fluorinated wurtzite ZnO(10-10), with 11.9 F per nm², surface Zn atom (bonded to 2 F and O, and to Cl of the adsorbate; 1.4 Å below the adsorbate-free surface's top heavy atom) beside reacted HfCl4 (split into Cl3Hf (on F, O and Zn) and Cl (on Zn)), coverage 0.75 per nm²; PBEsol ΔSCF on r2SCAN+rVV10 geometries (remark: its lab check passed, but had no case like this; the surface is metastable, as it has a lower form; its calibration, in a metal, may not carry over; other products may be lower); Zn 2p3/2 binding energy (referenced to the vacuum level of the adsorbate-free surface, calibrated to one measured line): 1028.80 eV
amorphous In-Zn-O with In:Zn = 1:5, Zn atom (neighbours O at 1.91, 1.92 and 1.94 Å; nearest metal Zn at 2.99 Å; 2.37 Å from the defect) at an O vacancy (charge +2; the missing O was bonded to 4 Zn; nearest metals Zn at 2.0 Å, Zn at 2.4 Å, Zn at 2.4 Å, Zn at 2.5 Å and Zn at 3.2 Å); HSE06 on r2SCAN geometries (remark: such values missed their lab check; a learned potential made the glass; includes a lasting rearrangement of the glass); ⁶⁷Zn C_Q: 52.5 MHz; quadrupole asymmetry parameter η: 0.12
the gas-phase reaction Ti(OMe)3(OEt) → Ti(OMe)3 + OEt; a collision-limit estimate on ωB97M-V//PBE0-D3(BJ) (remark: not checked against measurements; unsure, as CCSD(T) disagrees); upper bound on log10(k∞/s⁻¹) at 200 °C: -19.7; upper bound on log10(k∞/s⁻¹) at 300 °C: -12.4; upper bound on log10(k∞/s⁻¹) at 400 °C: -7.4
amorphous SiO₂ with 4.1 Si-CH₃ groups/nm², surface O atom (bonded to 2 Si; 2.8 Å below the adsorbate-free surface's top heavy atom) beside reacted ClF3 (split into ClF (with no bond to the surface), CH3F (with CH3 from the slab, with no bond to the surface) and F (on Si)), coverage 0.69 per nm²; r2SCAN on r2SCAN+rVV10 geometries (remark: one small patch, and a learned potential made the glass; other products may be lower); Bader effective charge of oxygen in the ground state: -1.63 e; Bader charge of O with the core hole (hole charge included): -0.90 e
amorphous In-Ga-Zn oxide (In:Ga:Zn = 5:1:6), O atom (bonded to 3 In and 1 Zn; 3.61 Å from the defect) at interstitial H (charge -1; as H on metal; nearest metals Zn at 1.7 Å, Zn at 1.7 Å, Zn at 1.8 Å, In at 2.9 Å and Zn at 3.3 Å); r2SCAN meta-GGA (remark: not checked against measurements; a learned potential made the glass; usually not the lowest form at this charge; includes a lasting rearrangement of the glass; without the cell's charged background, about 0.2 eV higher per unit of positive charge; with the core hole its sign may differ); O 1s BE shift (initial state only) vs. mean O BE of the defect-free film: -0.02 eV; defect-induced initial-state shift in the O 1s binding energy of the same atom: -0.36 eV
gas-phase electron-impact dissociative ionization CF₃OCH₃ + e⁻ → F⁺ + CH₃OCF₂ + 2e⁻, parent molecule: methyl trifluoromethyl ether; r2SCAN-D4//ωB97X-D3(BJ); minimum energy thermochemically required for the reaction at 0 K: 22.83 eV
a stack of MoSe2, WSe2 and MoSe2 (bottom to top) in AbA CaC AcA stacking, sites lettered from the bottom, anions in capitals, strained to a common lattice; optB86b-vdW (remark: not checked against measurements); VBM relative to the vacuum level above: -5.160 eV; conduction band minimum relative to the top vacuum level: -4.098 eV
the gas-phase reaction [In(OiPr)3]2 → 2 In(OiPr)3; a collision-limit estimate on ωB97M-V//PBE0-D3(BJ) (remark: not checked against measurements); upper bound on log10(k∞/s⁻¹) at 200 °C: -6.7; upper bound on log10(k∞/s⁻¹) at 300 °C: -2.1; upper bound on log10(k∞/s⁻¹) at 400 °C: 1.0